Simulation summary

Ag2SiSe3 (P21/c); PET-OMat-S (machine-learned potential); frequency of the lowest Γ-point optical mode (negative values denote imaginary frequencies): 20.48 cm-1
CrPt4Cu3 (C2/m), Au at the Cu position (Au_Cu) (next to 4 Cr and 8 Pt), 1 in 12; r2SCAN meta-GGA (remark: doubtful: the average over energy may be far from the value at the Fermi level itself, and can even change the other way); near-E_F spin polarization: 25.69 %
HfSe4 (P4/mcc); PET-OMAD-S (machine-learned potential); formation energy: -0.82 eV/atom
IrNi2Ge (P4/mmm), neutral H interstitial defect (H_i), 32-atom cell; r2SCAN meta-GGA; DOS within ~0.4 eV of E_F: 0.722 states/eV per atom
Ta2Ni3Zn (P63/mmc); HSE06 hybrid DFT; DOS within ~0.4 eV of E_F: 0.778 states/eV per atom
FeAl6Ge2 (10-10) surface (P-62m), 5.8 Å film; r2SCAN meta-GGA; mean distance to the closest neighbouring atom: 2.495 angstrom; geometric slab thickness excluding atomic radii: 4.348 angstrom; separation of the closest pair of atoms: 2.412 angstrom
Zn2Si2PSb3 (C2); DFT (PBEsol); K_0: 64 GPa
PbSnSSe (Cm), (010) surface, 18.8 Å film; PET-OMat-S (machine-learned potential); surface energy: 0.26 J/m²
Ru4Ir4Co (I4/mmm), (100) surface, 8.0 Å film; HSE06 hybrid DFT; calculated bandgap: 0.00 eV
Ba2MgH6 (111) surface (Fm-3m), 18.4 Å film; rev-vdW-DF2 (remark: doubtful: it includes the strain energy of another functional's geometry); surface energy: 0.41 J/m²
Ti4Ni2P3 (Amm2), neutral Ti vacancy (V_Ti) (site 3 of 3), 36-atom cell, from the pure elements; DFT (PBEsol); E_f: 3.04 eV
FeBi2HfO6 (010) surface (P21/c), 9.0 Å film; AM05; electron affinity χ: 3.79 eV